{"compound": "rhombohedral La4Pb3", "space_group": "R-3", "method": "DFT (PBEsol)", "wavenumber of the lowest-lying optical phonon at the Brillouin zone centre (negative if imaginary) [cm-1]": 34.61}
{"compound": "tetragonal In4AlP3Sb2", "space_group": "I-4m2", "method": "DFT (PBEsol)", "wavenumber of the lowest-lying optical phonon at the Brillouin zone centre (negative if imaginary) [cm-1]": 40.39}
{"compound": "rhombohedral BiAlBr6", "space_group": "R-3", "method": "SevenNet-0 (machine-learned potential)", "wavenumber of the lowest-lying optical phonon at the Brillouin zone centre (negative if imaginary) [cm-1]": 45.83}
{"compound": "orthorhombic Ru2Co2Ni3", "space_group": "Cmmm", "method": "SevenNet-0 (machine-learned potential)", "wavenumber of the lowest-lying optical phonon at the Brillouin zone centre (negative if imaginary) [cm-1]": -79.80}
{"compound": "CdIn4P4Se", "space_group": "R3m", "method": "PET-MAD-S 1.6 (machine-learned potential)", "wavenumber of the lowest-lying optical phonon at the Brillouin zone centre (negative if imaginary) [cm-1]": 30.41}
{"compound": "MgZrAg", "space_group": "P4/nmm", "method": "HSE06 hybrid DFT", "wavenumber of the lowest-lying optical phonon at the Brillouin zone centre (negative if imaginary) [cm-1]": 77.79}
{"compound": "monoclinic C4H8N2O4", "space_group": "C2/m", "method": "r²SCAN+D3(BJ)", "wavenumber of the lowest-lying optical phonon at the Brillouin zone centre (negative if imaginary) [cm-1]": 88.43}
{"compound": "CaZnOTe", "space_group": "P63mc", "method": "MACE-MPA-0 (machine-learned potential)", "wavenumber of the lowest-lying optical phonon at the Brillouin zone centre (negative if imaginary) [cm-1]": 36.20}
{"compound": "monoclinic Ba2CaNbS6", "space_group": "C2/m", "method": "SevenNet-0 (machine-learned potential)", "wavenumber of the lowest-lying optical phonon at the Brillouin zone centre (negative if imaginary) [cm-1]": 39.93}
{"compound": "ZnBe2S3", "space_group": "Cc", "method": "PET-MAD-S 1.6 (machine-learned potential)", "wavenumber of the lowest-lying optical phonon at the Brillouin zone centre (negative if imaginary) [cm-1]": 100.5}
{"compound": "orthorhombic K2CrSe2", "space_group": "Ibam", "method": "DFT (PBEsol)", "remark": "not the ground state", "wavenumber of the lowest-lying optical phonon at the Brillouin zone centre (negative if imaginary) [cm-1]": -63.76}
{"compound": "trigonal Mn2FePd9", "space_group": "P-3m1", "method": "PET-OMat-S (machine-learned potential)", "wavenumber of the lowest-lying optical phonon at the Brillouin zone centre (negative if imaginary) [cm-1]": 73.86}
{"compound": "monoclinic PbHgS2", "space_group": "C2/m", "method": "MACE-MPA-0 (machine-learned potential)", "wavenumber of the lowest-lying optical phonon at the Brillouin zone centre (negative if imaginary) [cm-1]": -132.6}
{"compound": "Ru5Mo3", "space_group": "P4/mmm", "method": "SevenNet-l3i5 (machine-learned potential)", "wavenumber of the lowest-lying optical phonon at the Brillouin zone centre (negative if imaginary) [cm-1]": 75.64}
{"compound": "tetragonal WRu5Si4", "space_group": "P4/mmm", "method": "SevenNet-0 (machine-learned potential)", "wavenumber of the lowest-lying optical phonon at the Brillouin zone centre (negative if imaginary) [cm-1]": 43.93}
{"compound": "tetragonal Sr2CaAl7", "space_group": "P-4m2", "method": "DFT (PBEsol)", "wavenumber of the lowest-lying optical phonon at the Brillouin zone centre (negative if imaginary) [cm-1]": 56.10}
{"compound": "cubic Sc2Pt6B", "space_group": "Fm-3m", "method": "MACE-MPA-0 (machine-learned potential)", "wavenumber of the lowest-lying optical phonon at the Brillouin zone centre (negative if imaginary) [cm-1]": 70.14}
{"compound": "LaAg2Ga2", "space_group": "I4/mmm", "method": "PET-OMat-S (machine-learned potential)", "wavenumber of the lowest-lying optical phonon at the Brillouin zone centre (negative if imaginary) [cm-1]": 50.41}
{"compound": "trigonal CrPtGa", "space_group": "P3m1", "method": "DFT (PBEsol)", "remark": "doubtful", "wavenumber of the lowest-lying optical phonon at the Brillouin zone centre (negative if imaginary) [cm-1]": 81.35}
{"compound": "hcp copper", "space_group": "P63/mmc", "method": "PET-OMat-S (machine-learned potential)", "wavenumber of the lowest-lying optical phonon at the Brillouin zone centre (negative if imaginary) [cm-1]": 101.7}
{"compound": "cubic TiMnCoGa", "space_group": "F-43m", "method": "DFT (PBEsol)", "wavenumber of the lowest-lying optical phonon at the Brillouin zone centre (negative if imaginary) [cm-1]": 223.1}
{"compound": "triclinic C20H20F6O4PS12", "space_group": "P-1", "system": "pressure: 1 GPa", "method": "rVV10", "wavenumber of the lowest-lying optical phonon at the Brillouin zone centre (negative if imaginary) [cm-1]": 38.51}
{"compound": "monoclinic Tl4IrS4", "space_group": "C2/m", "method": "DFT (PBEsol)", "wavenumber of the lowest-lying optical phonon at the Brillouin zone centre (negative if imaginary) [cm-1]": 27.18}
{"compound": "orthorhombic ZrAuAl", "space_group": "Pnma", "method": "PET-MAD-S 1.6 (machine-learned potential)", "wavenumber of the lowest-lying optical phonon at the Brillouin zone centre (negative if imaginary) [cm-1]": 48.15}